| Formula | Case | Functional | Remark | Result |
|---|---|---|---|---|
| non-crystalline SiO2 with 4.1 surface OH groups per square nanometer | reaction O-H* + RuCpEt(CO)2 → O-Ru(C5H5)(CO)2* + C2H6 (RuCpEt(CO)2 = dicarbonyl(cyclopentadienyl)(ethyl)ruthenium) at a full inhibitor layer of acetic acid (bound by AcOH + OH* → C2H3O2* + H2O; 3.4 per nm²), 1.45 nm² cell, gas at 10 Pa | transition-state theory on optB88-vdW//r2SCAN+rVV10 | not checked against measurements; a higher saddle may lie on the way; a spectator ligand has slipped on or left its metal; an unconfirmed saddle; one patch of a glass that a learned potential made; the separated products may be too high; the slab has a lower form; with estimated vibrations | lg(r_net / s⁻¹) per site, competing pathways excluded, T = 150 °C -27.8; lg(r_net / s⁻¹) per site, competing pathways excluded, T = 250 °C -22.7; lg(r_net / s⁻¹) per site, competing pathways excluded, T = 350 °C -19.3 |
| amorphous TiO2 with 4.1 OH per nm², carrying the product of O-H* + MoCp2H2 → O-MoH(C5H5)2* + H2 | reaction MoH(C5H5)2* + H2 → MoH2(C5H5)2* + H* (with that H on an atom that held the fragment, and then MoC10H12 leaves to the gas), 1.46 nm² cell, gas at 10 Pa | transition-state theory on HSE06-D3(BJ)//r2SCAN+rVV10 | not checked against measurements; an approximate top, which may be no true saddle; an upper limit; one patch of a glass that a learned potential made; with estimated vibrations | lg(r_net / s⁻¹) per site, competing pathways excluded, T = 150 °C -3.4; lg(r_net / s⁻¹) per site, competing pathways excluded, T = 250 °C -2.0; lg(r_net / s⁻¹) per site, competing pathways excluded, T = 350 °C -1.0; lg(r_net / s⁻¹) per site, competing pathways excluded, T = 450 °C -0.3 |
| a-HfO2 surface covered with fluorine at 6.7 atoms/nm² | reaction Ru(tmm)(CO)3 → Ru(tmm)(CO)2* + CO (Ru(tmm)(CO)3 = tricarbonyl(trimethylenemethane)ruthenium) at a full inhibitor layer of aniline (bound by aniline → aniline*; 3.3 per nm²), less one molecule per cell,, 1.19 nm² cell, gas at 10 Pa | transition-state theory on HSE06-D3(BJ)//r2SCAN+rVV10 | not checked against measurements; one patch of a glass that a learned potential made; the slab has a lower form; with estimated vibrations | lg(r_net / s⁻¹) per site, competing pathways excluded, T = 150 °C -15.7; lg(r_net / s⁻¹) per site, competing pathways excluded, T = 250 °C -12.9; lg(r_net / s⁻¹) per site, competing pathways excluded, T = 350 °C -10.9 |
| a-Si2N2O with NH2, OH and NH surface densities of 1.7, 3.4 and 3.4 nm⁻² | reaction N-H* + Ru(PhEt)(Et-chd) → N-Ru(Et-chd)(PhEt·H)* (Ru(PhEt)(Et-chd) = (1-ethyl-1,4-cyclohexadiene)(ethylbenzene)ruthenium), 1.18 nm² cell, gas at 10 Pa | transition-state theory on rev-vdW-DF2//r2SCAN+rVV10 | this method missed its lab check on sticking probabilities; a lower path may exist; crowded by its periodic images; its edge-sharing tetrahedra may be unusually reactive; one patch of a glass that a learned potential made; the product can fall back, so it assumes a further step that takes 1 s; the slab has a lower form; with estimated vibrations | lg(r_net / s⁻¹) per site, competing pathways excluded, T = 150 °C -23.5; lg(r_net / s⁻¹) per site, competing pathways excluded, T = 250 °C -22.1; lg(r_net / s⁻¹) per site, competing pathways excluded, T = 350 °C -21.2; lg(r_net / s⁻¹) per site, competing pathways excluded, T = 450 °C -20.5 |
| bare cubic-phase TaN(100) with a distortion | reaction HfCl4 → HfCl3* + Cl* at a full inhibitor layer of pyridine (bound by pyridine → C5H4N* + ½ H2; 5.2 per nm²), 1.54 nm² cell, gas at 10 Pa | transition-state theory on r2SCAN+rVV10 | not checked against measurements; from a constrained structure, not a true saddle; its electronic state is in doubt; the ideal slab's distortion is peculiar to this cell; the product can fall back, so it assumes a further step that takes 1 s; the reference layer relaxed to a lower form; the top may be a constrained point on the way into the layer; with estimated vibrations | lg(r_net / s⁻¹) per site, competing pathways excluded, T = 150 °C -31.7; lg(r_net / s⁻¹) per site, competing pathways excluded, T = 250 °C -28.3; lg(r_net / s⁻¹) per site, competing pathways excluded, T = 350 °C -26.0 |
| clean (0001) facet of Ru | reaction Ru(acac)2(CO)2 → Ru(acac)2(CO)* + CO* (Ru(acac)2(CO)2 = bis(acetylacetonato)dicarbonylruthenium) at a full inhibitor layer of acetic acid (bound by AcOH → C2H3O2* + ½ H2; 7.6 per nm²), 1.57 nm² cell, gas at 10 Pa | transition-state theory on rev-vdW-DF2//r2SCAN+rVV10 | not checked against measurements; from a constrained structure, not a true saddle; its electronic state is in doubt; the final products' energy is unknown; the inhibitors move aside, over an unknown barrier; with estimated vibrations | lg(r_net / s⁻¹) per site, competing pathways excluded, T = 150 °C -72.4; lg(r_net / s⁻¹) per site, competing pathways excluded, T = 250 °C -59.3; lg(r_net / s⁻¹) per site, competing pathways excluded, T = 350 °C -50.3 |
| Mo native oxide, modeled as a-MoO3 with 4.1 OH/nm² | reaction Ru(tmm)(CO)3 → Ru(tmm)(CO)2* + CO (Ru(tmm)(CO)3 = tricarbonyl(trimethylenemethane)ruthenium) at a full inhibitor layer of acetic acid (bound by AcOH + OH* → C2H3O2* + H2O; 4.1 per nm²), less one molecule per cell,, 1.46 nm² cell, gas at 10 Pa | transition-state theory on optB88-vdW//r2SCAN+rVV10 | not checked against measurements; a structure isn't fully relaxed; from a constrained structure, not a true saddle; one patch of a glass that a learned potential made; the reference layer relaxed to a lower form; the separated products may be too high; with estimated vibrations | lg(r_net / s⁻¹) per site, competing pathways excluded, T = 250 °C -9.7; lg(r_net / s⁻¹) per site, competing pathways excluded, T = 350 °C -8.1 |
| clean TiN(100) surface | reaction [C3H5O]* + Ru(tmm)(CO)3 → [C3H5O]Ru(tmm)(CO)2* + CO (Ru(tmm)(CO)3 = tricarbonyl(trimethylenemethane)ruthenium) at a full inhibitor layer of acetone (bound by acetone → C3H5O* + ½ H2; 3.4 per nm²), 1.78 nm² cell, gas at 10 Pa | transition-state theory on optB88-vdW//r2SCAN+rVV10 | not checked against measurements; a higher saddle may lie on the way; from a constrained structure, not a true saddle; its electronic state is in doubt; the constraint may raise the top; the true top may be higher; with estimated vibrations | lg(r_net / s⁻¹) per site, competing pathways excluded, T = 150 °C -27.7; lg(r_net / s⁻¹) per site, competing pathways excluded, T = 250 °C -22.9; lg(r_net / s⁻¹) per site, competing pathways excluded, T = 350 °C -19.6 |
| Mo(110), with half a layer of O in threefold hollows (2×1) | reaction MoCl5 → MoCl4* + Cl*, 1.12 nm² cell, gas at 10 Pa | transition-state theory on rev-vdW-DF2//r2SCAN+rVV10 | this method missed its lab check on sticking probabilities; a higher saddle may lie on the way; an upper limit; includes a rearrangement of the surface; no saddle was found; the adsorbed molecule has a nearly broken bond | lg(r_net / s⁻¹) per site, competing pathways excluded, T = 150 °C 4.2; lg(r_net / s⁻¹) per site, competing pathways excluded, T = 250 °C 4.1; lg(r_net / s⁻¹) per site, competing pathways excluded, T = 350 °C 4.1; lg(r_net / s⁻¹) per site, competing pathways excluded, T = 450 °C 4.1 |
| clean (100) facet of Cu | reaction C4H9S* → C4H9* + S* at a full inhibitor layer of butanethiol (bound by BuSH → C4H9S* + ½ H2; 5.9 per nm²), 1.01 nm² cell | transition-state theory on optB88-vdW//r2SCAN+rVV10 | r2SCAN+rVV10 missed its lab check on layers' densities and losses; the loss may only thin the layer; the product can fall back, so it assumes a further step that takes 1 s; the products may lie far above their lowest places; with estimated vibrations | lg(r_net / s⁻¹) per site, competing pathways excluded, T = 150 °C -4.9; lg(r_net / s⁻¹) per site, competing pathways excluded, T = 250 °C -4.0; lg(r_net / s⁻¹) per site, competing pathways excluded, T = 350 °C -3.3; lg(r_net / s⁻¹) per site, competing pathways excluded, T = 450 °C -2.9 |
| β-Si3N4(0001) with 6.0 Si-H and 6.0 NH per nm² | reaction Si-H* + HfCp(NMe2)3 → Si-Hf(C5H5)(NMe2)2* + HNMe2 (HfCp(NMe2)3 = (cyclopentadienyl)tris(dimethylamido)hafnium), 1.50 nm² cell, gas at 10 Pa | transition-state theory on rev-vdW-DF2//r2SCAN+rVV10 | this method missed its lab check on sticking probabilities; a lower path may exist; with estimated vibrations | lg(r_net / s⁻¹) per site, competing pathways excluded, T = 150 °C -21.6; lg(r_net / s⁻¹) per site, competing pathways excluded, T = 250 °C -18.5; lg(r_net / s⁻¹) per site, competing pathways excluded, T = 350 °C -16.4; lg(r_net / s⁻¹) per site, competing pathways excluded, T = 450 °C -14.9 |
| clean (110) facet of W | reaction SiMe2(tBu)(NMe2) → C8H20NSi* + H* (by C-H scission; SiMe2(tBu)(NMe2) = (tert-butyl)(dimethylamino)dimethylsilane), 1.13 nm² cell, gas at 10 Pa | transition-state theory on r2SCAN+rVV10 | this method missed its lab check on sticking probabilities; assumes that the H is carried off | lg(r_net / s⁻¹) per site, competing pathways excluded, T = 150 °C 4.3; lg(r_net / s⁻¹) per site, competing pathways excluded, T = 250 °C 4.3; lg(r_net / s⁻¹) per site, competing pathways excluded, T = 350 °C 4.0; lg(r_net / s⁻¹) per site, competing pathways excluded, T = 450 °C 3.4 |
| non-crystalline Al2O3 with 7.2 surface OH groups per square nanometer | reaction C8H11O3Si* + H2 → C8H12O3Si + H* at a full inhibitor layer of trimethoxy(phenyl)silane (bound by SiPh(OMe)3 + H* → SiC8H11O2* + CH4O; 1.8 per nm²), 1.11 nm² cell, gas at 10 Pa | transition-state theory on ωB97M-V//r2SCAN+rVV10 | r2SCAN+rVV10 missed its lab check on layers' densities and losses; crowded by its periodic images; one patch of a glass that a learned potential made; other bonds change too; the slab has a lower form; with estimated vibrations | lg(r_net / s⁻¹) per site, competing pathways excluded, T = 150 °C -26.7; lg(r_net / s⁻¹) per site, competing pathways excluded, T = 250 °C -19.9; lg(r_net / s⁻¹) per site, competing pathways excluded, T = 350 °C -15.3; lg(r_net / s⁻¹) per site, competing pathways excluded, T = 450 °C -12.0 |
| hydroxylated monoclinic ZrO2(-111), with 4.5 bridging OH per nm², carrying the product of Ru(acac)2(CO)2 → Ru(acac)(CO)2* + acac* | reaction Ru(acac)(CO)2* + H2 → RuH(CO)2* + Hacac, 1.33 nm² cell, gas at 10 Pa | transition-state theory on rev-vdW-DF2//r2SCAN+rVV10 | not checked against measurements; a higher saddle may lie on the way; the precursor's own reaction is doubtful | lg(r_net / s⁻¹) per site, competing pathways excluded, T = 150 °C -13.0; lg(r_net / s⁻¹) per site, competing pathways excluded, T = 250 °C -10.0; lg(r_net / s⁻¹) per site, competing pathways excluded, T = 350 °C -8.0; lg(r_net / s⁻¹) per site, competing pathways excluded, T = 450 °C -6.5 |
| Si(100)-(2×1), with one OH and one H on each dimer, and every OH on the same side of the row | reaction Si-H* + Ru(tmm)(CO)3 → Si-Ru(CO)3(tmm·H)* (Ru(tmm)(CO)3 = tricarbonyl(trimethylenemethane)ruthenium), 1.18 nm² cell, gas at 10 Pa | transition-state theory on r2SCAN+rVV10 | this method missed its lab check on sticking probabilities; from a constrained structure, not a true saddle; the product can fall back, so it assumes a further step that takes 1 s; with estimated vibrations | lg(r_net / s⁻¹) per site, competing pathways excluded, T = 150 °C -14.0; lg(r_net / s⁻¹) per site, competing pathways excluded, T = 250 °C -11.5; lg(r_net / s⁻¹) per site, competing pathways excluded, T = 350 °C -10.1; lg(r_net / s⁻¹) per site, competing pathways excluded, T = 450 °C -10.3 |
| wurtzite CoO(0001) with 5.7 bridging OH per nm² (a model of cobalt's native oxide) | reaction O-H* + Hf(NO3)4 → O-Hf(NO3)3* + HNO3, 1.40 nm² cell, gas at 10 Pa | transition-state theory on r2SCAN+rVV10 | this method missed its lab check on sticking probabilities; a lower path may exist; includes a rearrangement of the surface; the adsorbed molecule has a nearly broken bond; with estimated vibrations | lg(r_net / s⁻¹) per site, competing pathways excluded, T = 150 °C -3.8; lg(r_net / s⁻¹) per site, competing pathways excluded, T = 250 °C -0.9; lg(r_net / s⁻¹) per site, competing pathways excluded, T = 350 °C 1.0; lg(r_net / s⁻¹) per site, competing pathways excluded, T = 450 °C 2.4 |